{"compound": "fluorinated monoclinic HfO2(-111), with 18.3 F per nm²", "system": "surface F atom (bonded to Hf; 0.5 Å below the adsorbate-free surface's top heavy atom) beside intact adsorbed WF6, coverage 0.76 per nm²", "method": "r²SCAN ΔSCF on r²SCAN+rVV10 geometries", "remark": "its lab check passed, but had no case like this; the surface is metastable, as it has a lower form; a bond of the surface opens", "core-level F 1s binding energy (from the vacuum level of the adsorbate-free surface, calibrated to one measured line) [eV]": 691.20}
{"compound": "aqueous equilibrium [MoO2(HPO4)(OH)(H2O)2]⁻ ⇌ [MoO3(HPO4)]²⁻ + 2 H2O + H⁺", "system": "ligand, in any protonation state: phosphate", "method": "ωB97M-V/SMD//B3LYP-D4 with 12 explicit outer waters", "remark": "this method missed its lab check; the method's mean absolute error on like measurements is 1.6 log units", "pKa at 25 °C": 3.2, "standard Gibbs energy of reaction at 25 °C [kJ/mol]": 18.4}
{"compound": "[TeO2(C6H4O2)(OH)2]²⁻ anion in water", "system": "octahedral, singlet, ligand bound by 2 phenolic O; ligand, in any protonation state: catecholate", "method": "ωB97M-V/SMD//B3LYP-D4 with no outer waters", "intrinsic atomic orbital charge on Te [e]": 2.71, "intrinsic atomic orbital charge on the catecholate ligand [e]": -1.21, "mean intrinsic atomic orbital charge per hydroxide ligand [e]": -0.55, "mean intrinsic atomic orbital charge per oxo ligand [e]": -1.2, "intrinsic atomic orbital charge on the most positive H [e]": 0.394}
{"compound": "Pca2₁ HfO2 with 6.25% Sr on cation sites, compensated by vacancies on 3.12% of O sites", "system": "(111) film at -2% biaxial strain, one quasi-random Hf30Sr2O62 cell, uniform polarization reversal with oxygen crossing the cation planes, through Pbcm", "method": "PBEsol", "remark": "the same calculation in r2SCAN+rVV10 missed its lab check; real films switch at far lower fields", "intrinsic coercive field from the path's steepest slope (forward) [MV/cm]": 16.1, "intrinsic coercive field from the path's steepest slope (backward) [MV/cm]": 18.9}
{"compound": "cyclo[CCH2CHCHCHCHCH2CH]/θ-CuAl2(101), Al/Cu termination", "method": "r²SCAN+rVV10//rev-vdW-DF2", "remark": "the same calculation in rev-vdW-DF2 missed its lab check; the surface itself rearranges", "formation energy (against CH4(g) and H2(g)) [eV]": 9.61}
{"compound": "the reactant complex of the gas-phase ligand exchange Mo(CH2CHCH2)Cp(CO)2 + Al(C2H5)3 → Mo(C2H5)Cp(CO)2 + Al(CH2CHCH2)(C2H5)2", "system": "singlet", "method": "ωB97X-D3(BJ)", "Mo-C distance (bond that the reaction breaks) [Å]": 2.18, "Mo-C Mayer bond order (bond that the reaction breaks)": 1.86, "Al-C distance (bond that the reaction breaks) [Å]": 1.97, "Al-C Mayer bond order (bond that the reaction breaks)": 1.02, "Mo-C distance (bond that the reaction forms) [Å]": 5.26, "Mo-C Mayer bond order (bond that the reaction forms)": 0.00}
{"compound": "Al", "space_group": "Fm-3m", "system": "ruthenium atoms randomly occupying aluminum lattice sites, 2.9 per 100 lattice sites", "method": "PBEsol", "density [g/cm³]": 3.04, "volume change from the perfect crystal with as many sites (uncertain by 0.5 points or more) [%]": -1.7}
{"compound": "non-crystalline Ga2O3", "system": "O atom (bonded to 3 Ga at 1.82 to 1.94 Å), defect-free, quenched sample 5", "method": "r²SCAN with semicore states", "remark": "such values missed their lab check; a learned potential made the glass", "quadrupole coupling C_Q of ¹⁷O [MHz]": 5.59}